Formula & Symmetry & Case & Theory & Remark & Result \\
\hline
MnCo4Al2Cd & Pmmm & - & PBEsol+DMFT & - & largest lasting moment of a d shell in the paramagnet 3.197 μB; largest instantaneous moment of a d shell 3.434 μB \\
InSe & - & sheet, +0.8% uniaxial strain along a shortest lattice vector & DFT (r2SCAN) & - & electron affinity 4.3 eV \\
TlFe$_{6}$Ge & P4/mmm, No. 123 & - & hybrid DFT (HSE06) & doubtful: it relaxed to a cell whose proportions differ from the given one's by over 8% & formation energy 0.1 eV/atom \\
chrysene (C$_{18}$H$_{12}$) & - & - & DFT-LDA & - & hole mass (harmonic mean over directions) 1.718 m_e \\